First-principles data

Crystal, Symmetry, Case, Theory, Calculated difference between the minimum direct gap and the fundamental band gap of the freestanding monolayer [eV], Monolayer ionization potential [eV], Vacuum-level shift from one side of a freestanding layer to the other [eV], Calculated bandgap difference ΔEg (isolated layer minus bulk crystal) [eV], net magnetic moment per unit area of a freestanding monolayer [μB per nm²]
2H-molybdenum(IV) sulfide, -, -, r²SCAN+D4, 0.06, 6.12, 0.00, 0.69, 0
monoclinic HfTeSe4, P2/m, -, optB86b-vdW, 0.00, 5.76, 0.00, 0.37, 0
monoclinic MnGeI4, C2/m, -, r²SCAN+rVV10, 0.13, 5.95, 0.00, 0.11, 0
Ca3Bi2Te6, R-3m, -, r²SCAN+rVV10, 0.03, 5.79, 0.00, 0.58, 0
monoclinic NiSbS3, C2/m, -, r²SCAN+rVV10, 0.08, 5.66, 0.00, 0.41, 0
InGeTe, R-3m, orbitals: Ge In Te, r²SCAN+rVV10, 0.04, 5.355, 0.00, 0.43, 0